SrNi7Al8 (R3m), interstitial He by r²SCAN (remark: in a cell of 48 atoms) => E$_b$ of one added He atom -0.53 eV, V(host + one He atom) − V(host) 0.9 Å³
IrSi$_5$P$_3$ (P1), interstitial He ($\mathrm{He_{i}}$) by r²SCAN => E$_b$ of one added He atom -1.62 eV, V(host + one He atom) − V(host) 4.5 Å³, Δμ$_{tot}$ of the cell upon incorporation of a single He atom 0.00 μB
ScTi8N11 (C2/m), interstitial He by r²SCAN => E$_b$ of one added He atom -0.79 eV, V(host + one He atom) − V(host) 4.0 Å³, Δμ$_{tot}$ of the cell upon incorporation of a single He atom 0.00 μB
YScCu4 (F-43m), interstitial He by r²SCAN (remark: in a cell of 24 atoms) => E$_b$ of one added He atom -2.27 eV, V(host + one He atom) − V(host) 9.1 Å³
Al$_2$Co (Fd$\bar{3}$m), interstitial He ($\mathrm{He_{i}}$) by r²SCAN => E$_b$ of one added He atom -2.71 eV, V(host + one He atom) − V(host) 7.9 Å³, Δμ$_{tot}$ of the cell upon incorporation of a single He atom 0.00 μB
Ta$_2$Zr$_2$Sc$_6$C$_9$ (P$\bar{1}$), interstitial He ($\mathrm{He_{i}}$) by r²SCAN (remark: in a cell of 19 atoms) => E$_b$ of one added He atom -0.62 eV, V(host + one He atom) − V(host) 2.8 Å³
Zr9S2 (I41/amd), interstitial He by r²SCAN => E$_b$ of one added He atom -1.86 eV, V(host + one He atom) − V(host) 4.3 Å³, Δμ$_{tot}$ of the cell upon incorporation of a single He atom 0.00 μB
Al$_5$NiTi (P4/mmm), interstitial He ($\mathrm{He_{i}}$) by r²SCAN (remark: in a cell of 14 atoms) => E$_b$ of one added He atom -1.81 eV, V(host + one He atom) − V(host) 5.0 Å³
TaZr$_8$NaC$_8$Sb$_2$ (P31m), interstitial He ($\mathrm{He_{i}}$) by r²SCAN => E$_b$ of one added He atom -0.73 eV, V(host + one He atom) − V(host) 3.1 Å³, Δμ$_{tot}$ of the cell upon incorporation of a single He atom 0.00 μB
TaNaN$_2$ (I$\bar{4}$2d), interstitial He ($\mathrm{He_{i}}$) by r²SCAN => E$_b$ of one added He atom -0.80 eV, V(host + one He atom) − V(host) 5.4 Å³, Δμ$_{tot}$ of the cell upon incorporation of a single He atom 0.00 μB
Sn$_4$Nb$_6$Hf$_4$MgC$_8$ (P2/m), interstitial He ($\mathrm{He_{i}}$) by r²SCAN => E$_b$ of one added He atom -0.59 eV, V(host + one He atom) − V(host) 5.1 Å³
Y$_8$C$_3$OSe$_4$ (R$\bar{3}$m), interstitial He ($\mathrm{He_{i}}$) by r²SCAN (remark: in a cell of 16 atoms) => E$_b$ of one added He atom -1.54 eV, V(host + one He atom) − V(host) 6.5 Å³
Pt$_8$KSi$_8$ (P422), interstitial He ($\mathrm{He_{i}}$) by r²SCAN => E$_b$ of one added He atom -0.17 eV, V(host + one He atom) − V(host) 1.1 Å³, Δμ$_{tot}$ of the cell upon incorporation of a single He atom 0.00 μB
FePtP6 (Pn-3), interstitial He by r²SCAN (remark: in a cell of 32 atoms) => E$_b$ of one added He atom -0.17 eV, V(host + one He atom) − V(host) 0.3 Å³
MgZr8Al2Pb3SnN4 (Pm), interstitial He by r²SCAN => E$_b$ of one added He atom -0.56 eV, V(host + one He atom) − V(host) 6.0 Å³, Δμ$_{tot}$ of the cell upon incorporation of a single He atom 0.00 μB
TiO$_2$ (P2$_1$/m), interstitial He ($\mathrm{He_{i}}$) by r²SCAN => E$_b$ of one added He atom -0.62 eV, V(host + one He atom) − V(host) 9.0 Å³, Δμ$_{tot}$ of the cell upon incorporation of a single He atom 0.00 μB
PaTh$_6$La$_2$S$_{10}$ (C2/m), interstitial He ($\mathrm{He_{i}}$) by r²SCAN => E$_b$ of one added He atom -0.23 eV, V(host + one He atom) − V(host) 2.6 Å³, Δμ$_{tot}$ of the cell upon incorporation of a single He atom 0.00 μB
Ta6C5 (C2/m), interstitial He by r²SCAN (remark: in a cell of 22 atoms) => E$_b$ of one added He atom -3.87 eV, V(host + one He atom) − V(host) 5.7 Å³
Ta$_3$Ca$_2$C$_5$ (P2/m), interstitial He ($\mathrm{He_{i}}$) by r²SCAN => E$_b$ of one added He atom -0.72 eV, V(host + one He atom) − V(host) 3.2 Å³, Δμ$_{tot}$ of the cell upon incorporation of a single He atom 0.00 μB
InSc$_4$N$_3$ (P6$_3$/mmc), interstitial He ($\mathrm{He_{i}}$) by r²SCAN => E$_b$ of one added He atom -2.33 eV, V(host + one He atom) − V(host) 4.8 Å³, Δμ$_{tot}$ of the cell upon incorporation of a single He atom 0.00 μB
PdCrO4 (Cmmm), interstitial He by r²SCAN => E$_b$ of one added He atom -1.98 eV, V(host + one He atom) − V(host) 2.4 Å³, Δμ$_{tot}$ of the cell upon incorporation of a single He atom 0.00 μB
ScNi6Si4 (P-6m2), interstitial He by r²SCAN => E$_b$ of one added He atom -3.22 eV, V(host + one He atom) − V(host) 6.8 Å³, Δμ$_{tot}$ of the cell upon incorporation of a single He atom 0.00 μB
Ta$_3$ScN$_6$ (C2/m), interstitial He ($\mathrm{He_{i}}$) by r²SCAN => E$_b$ of one added He atom -0.10 eV, V(host + one He atom) − V(host) -0.1 Å³, Δμ$_{tot}$ of the cell upon incorporation of a single He atom 0.00 μB
OsSc$_2$ (Fd$\bar{3}$m), interstitial He ($\mathrm{He_{i}}$) by r²SCAN => E$_b$ of one added He atom -1.27 eV, V(host + one He atom) − V(host) 5.1 Å³, Δμ$_{tot}$ of the cell upon incorporation of a single He atom -1.27 μB